DFT results

When polar orthorhombic (Pca21) HfO2 with N on 3.12% of the anion sites and compensating vacancies on 1.56% of the O sites ((001) film at -2% biaxial strain, Hf32O61N2 cell) is calculated with r2SCAN+rVV10 (remark: not checked against measurements), the unit-cell edge length a is 5.123 Å, the lattice parameter b is 4.919 Å and the lattice parameter c is 5.130 Å. When the band of the O-H stretch of OH bonded to Hf (the highest in wavenumber of 3 such; one mode per cell) at the reacting site before the step Hf-O-H* + GaMe3 → Hf-O-GaMe2* + CH4 (earlier: HfCl4 binds at O-H and loses Cl as HCl, then H2O replaces the grafted group's Cl with OH, releasing HCl (three times)) on α-cristobalite SiO2(101) with 4.9 single silanols per nm² (1.6 nm² cell) is calculated with r2SCAN+rVV10 (remark: not checked against measurements), the IR intensity per cell with the field normal to the surface is 100 km/mol. When the reaction Al(CH3)F2* → Al(CH3)F* + F* on Al/Ru-terminated RuAl(110) is calculated with optB88-vdW//rev-vdW-DF2 (remark: the same calculation in rev-vdW-DF2 missed its lab check; the top lies below the separated reactants or products), the E_TS − E_IS, with the adsorbed reactant as initial state is 0.52 eV and the transition-state level on the energy profile, with the gas-phase reactant as zero is -1.16 eV. When an additional hafnium atom in the amorphous Ni55W45 matrix (starting positions at the largest voids, after relaxation, mean over sites) is calculated with DFT-r2SCAN (remark: not checked against measurements; a learned potential made the glass), the solution energy referenced to bulk Hf is -0.38 eV and the solution energy at the saddle point of the lowest-barrier hop, relative to bulk Hf is 2.44 eV. When CH3O on acac-precovered Rh(111) (1.3 acac/nm²) (1.57 nm² cell, acac: acetylacetonate) is calculated with rev-vdW-DF2, the q_ads (Bader) is -0.42 e, the Δφ on adsorption is -0.21 eV and the highest harmonic vibrational frequency of the adsorbate is 3008 1/cm. We ran DFT-r2SCAN on a Si dangling bond (backed by two Si and one O) near the interface of SiO2 on Si(001) under 1.5% biaxial compression (0.7 Å into the Si from interface 2, total charge 0, reaction: Si• + H2 → Si-H + H) (remark: one path at one site in one model; the released atom ends up bonded, not free; the same calculation in HSE06 missed its lab check) and found that its ΔE‡ (forward) is 0.38 eV, its reverse reaction barrier is 0.41 eV and its ΔE_rxn is -0.02 eV. When an O atom (in O2; bonded to O, and to Si of the surface) of reacted O3 (split into O (on N) and O2 (on Si)) on amorphous Si3N4 with 4.3 F and 4.3 NH per nm² (coverage 0.86 per nm²) is calculated with r2SCAN ΔSCF on r2SCAN+rVV10 geometries (remark: its lab check passed, but had no case like this; one small patch, and a learned potential made the glass; the surface is metastable, as it has a lower form; other products may be lower), the BE(O 1s) relative to E_vac of the surface prior to adsorption (single-line experimental calibration) is 537.94 eV. We ran DFT-r2SCAN on S on N's site next to Si on B's site in BN (space group F-43m) (charge 0, Cs symmetry, atom: the defect's Si, with 3 N, 1 B and 1 S as neighbours) (remark: may depend on the cell's size and k-points) and found that its Einstein wavenumber ν̃_E in the stiffest direction with the remaining atoms held fixed is 701 1/cm, its ν̃_E (intermediate-stiffness axis, all other atoms fixed) is 623 1/cm and its Einstein-oscillator wavenumber ν̃_E for one atom vibrating along its axis of smallest force constant in an otherwise rigid lattice is 598 1/cm. When one Ne atom in Al3O3N glass (at the minimum-energy site of one simulation cell, centre 2.2 Å from the closest atom of the guest-free glass, closest contact Ne···O = 2.36 Å) is calculated with rev-vdW-DF2 on r2SCAN+rVV10 geometries (remark: not checked against measurements; a learned potential made the glass), the solution energy E_sol (gas-phase reference, negative = bound) is 0.77 eV. When the reaction Te-O + NH3 → Te-NH2 + H-O of one molecule with one Te-O bond in TeO2 glass (minimum over the sampled bonds of this type) is calculated with r2SCAN+rVV10 (remark: barely checked against measurements; a learned potential made the glass; probably about 0.2 eV too low, to judge by coupled cluster on molecules), the transition-state energy relative to the gas-phase molecule and pristine glass is 0.61 eV. When an O atom (neighbours Ga at 1.81 Å (which has 4 O), Ga at 1.86 Å (5 O), Ga at 2.08 Å (4 O); 2.18 Å from the defect) at an O vacancy (charge 0; the missing O was bonded to 3 Ga; nearest metals Ga at 1.4 Å, Ga at 1.7 Å, Ga at 2.3 Å, Ga at 3.0 Å and Ga at 3.6 Å) in Ga2O3 in the amorphous phase is calculated with HSE06 on r2SCAN geometries (remark: such values missed their lab check; a learned potential made the glass), the C_Q(¹⁷O) is 4.31 MHz and the asymmetry parameter η of the electric field gradient tensor is 0.68. When a near-interface O dangling-bond defect (O bonded to two Hf) with additional H in a-HfO2/monolayer WS2 (1.2 angstroms inside the HfO2 (amorphous) from interface 1) is calculated with r2SCAN+rVV10 (remark: one site in one model; a lower structure may be missing; not checked against measurements), the passivation energy relative to a free H atom (positive for binding), E_F at the valence-band edge of monolayer WS2 is 4.51 eV, the ΔE_b (positive if bound) vs. a free H atom, E_F = (E_VBM + E_CBM)/2 of monolayer WS2 is 3.66 eV and the E_b relative to an isolated H atom (positive if bound), E_F at the conduction-band minimum of monolayer WS2 is 2.80 eV. When an In atom (bonded to 6 O; 2.74 Å from the defect) at interstitial H (charge +1; as a hydroxyl; nearest metals Ga at 2.2 Å, In at 2.6 Å, In at 2.6 Å, In at 2.7 Å and In at 2.7 Å) in amorphous InGaO_x (In/Ga = 3/1) is calculated with LAK on r2SCAN geometries (remark: such values missed their lab check, which had only other elements; a learned potential made the glass), the nuclear quadrupole interaction constant C_Q(¹¹⁵In) is 271 MHz. When an interstitial metal atom, Ti, in organosilicate low-k dielectric (SiCOH) with [CH3]/[Si] = 2/3 (defect charge 0, energetically preferred site of each cell, arithmetic mean over cells) is calculated with DD-PBE0 on r2SCAN geometries (remark: not checked against measurements; the glass is a bond-switching model; this method may prefer other sites), the insertion energy relative to an isolated Ti atom is -1.65 eV. We ran PW6B95-D3(BJ)//ωB97X-D3(BJ) on the gas-phase abstraction MoH2(EtCp)2 + H → MoH2(cyclo[C(CH2CH2)CHCHCHCH])(EtCp) + H2 (remark: the same calculation in ωB97M-V missed its lab check on transition metals' reaction enthalpies) and found that its reaction enthalpy ΔH_r (298 K) is -10.1 kJ/mol. We ran DFT-r2SCAN on an O atom (bonded to 2 Ga and 1 Zn; 3.12 Å from the defect) at interstitial H (charge +1; as a hydroxyl; nearest metals Ga at 2.5 Å, Zn at 2.6 Å, Ga at 3.2 Å, Zn at 3.3 Å and Ga at 3.3 Å) in amorphous Ga-Zn oxide (Ga:Zn = 2:1) (remark: such values missed their lab check; a learned potential made the glass; includes a lasting rearrangement of the glass) and found that its C_Q(¹⁷O) is 5.67 MHz and its asymmetry parameter η of the electric field gradient tensor is 0.40. When a CuInP2S6-type monolayer of CuInP2Se6 (at -4% biaxial strain, relaxed from a polar start, dipole pointing down) is calculated with r2SCAN+rVV10 (remark: not checked against measurements; it has no polar well), the E_VBM(K) − E_vac (top side) is -5.008 eV and the conduction band minimum at Γ relative to the top vacuum level is -3.842 eV. When a complex of substitutional Nb on the Hf site and substitutional Zr on the Hf site in baddeleyite-type hafnium oxide (charge +1, atom: O with 1 Nb at 1.92 Å, 1 Hf at 2.13 Å and 1 Zr at 2.23 Å, 1.9 Å from the defect) is calculated with r2SCAN ΔSCF (remark: such values missed their lab check), the O 1s binding energy shift with respect to the corresponding site in the pristine bulk is 0.64 eV, the O 1s XPS chemical shift vs. the mean of all oxygen sites in the defect-free crystal is 0.40 eV, the initial-state term of ΔE_B(O 1s) (defective minus perfect crystal, same site) is 0.96 eV and the screening contribution to the O 1s binding-energy shift with respect to the corresponding site in the pristine crystal is -0.32 eV. When BaSnO3 (space group Pm-3m) (cubic perovskite structure, in tension along [100], other stresses relaxed) is calculated with DFT-r2SCAN, the deformation energy ΔE at 1% strain in tension is 1.0 meV/atom, the deformation energy ΔE at 2.5% strain in tension is 6.2 meV/atom and the deformation energy ΔE at 5% strain in tension is 23.1 meV/atom. We ran HSE06-D3(BJ)//r2SCAN+rVV10 on the etch step *AlF + *N + HF(g) + HF(g) → *AlF-F + *N-H + HF(g) (HF splitting its H-F bond over AlF and N, with a second HF as the proton's relay) on F-covered AlN(0001), 3 F per 4 top-layer Al (initial N–Al bond lengths of 1.91, 1.93, 1.94 and 1.95 Å for one N at the site, 1.00 nm² cell) (remark: one edge is a state of the slab's back; other bonds change too; the polar slab has an unscreened field) and found that its computed E_g (thin slab with surface states, after the step, any gaseous product desorbed) is 3.89 eV, its highest occupied orbital energy ε_HOMO of the slab relative to E_vac (post-step, any volatile product removed) is -8.58 eV and its position of the slab's lowest empty electronic level after the step and loss of any gaseous product (vacuum level set to zero) is -4.69 eV. We ran HSE06 on r2SCAN geometries on Si3Ge (P-4m2) with Te on 1.04% of the Si sites (3.8×10²⁰ cm⁻³) (ordered alloy, periodic array of neutral dopants, site beside 2 Si and 2 Ge, at the undoped r2SCAN lattice, site symmetry mm2, no spin-orbit coupling) (remark: this method missed its lab check; another form is close in energy, and other methods may prefer it; its carriers are neither clearly free nor bound) and found that its computed doped-minus-undoped band gap difference using the host-like band edges is -0.031 eV. When Ag on Zn's site next to interstitial Li in wurtzite ZnO (space group P63mc) (in its lowest form at each charge) is calculated with DD-r2SCAN (remark: not checked against measurements), the defect relaxation volume for q = 0 is 11.5 Å3, the strain derivative of the formation energy in charge state 0 under tensile biaxial strain in the (001) plane is -91 meV/%, the strain derivative of the defect formation energy for uniaxial stress along [100] (tensile strain positive), charge state 0, minimum over defect orientations is -32 meV/% and the maximum ∂E_form/∂ε over orientations, uniaxial tension along [100] with lateral relaxation, charge state 0 is -21 meV/%. We ran DFT-r2SCAN on an O atom (bonded to 4 Zn; to 3 Zn without the defect; 3.62 Å from the defect) at interstitial H (charge -1; as a hydroxyl; nearest metals Zn at 2.4 Å, Zn at 2.6 Å, Zn at 2.7 Å, Zn at 2.7 Å and Zn at 2.7 Å) in amorphous GaZnO_x (Ga/Zn = 1/5) (remark: such values missed their lab check; a learned potential made the glass; metals trap two of the electrons, and in HSE06 such forms are almost never as stable as charge +1; includes a lasting rearrangement of the glass) and found that its C_Q(¹⁷O) is 1.63 MHz and its asymmetry parameter η of the electric field gradient tensor is 0.61. We ran ωB97M-V//ωB97X-D3(BJ) on gaseous YCl3(thf) (name: trichloro(tetrahydrofuran)yttrium) and found that its Y 4d character of the added electron's orbital in the geometry-optimised anion is 36 %, its Y 5s character of the added electron's orbital in the geometry-optimised anion is 34 %, its fraction of the excess-electron orbital not spanned by the occupied free-atom shells at the anion equilibrium geometry is 23 % and its r_rms of the extra electron's orbital in the relaxed anion is 2.3 Å.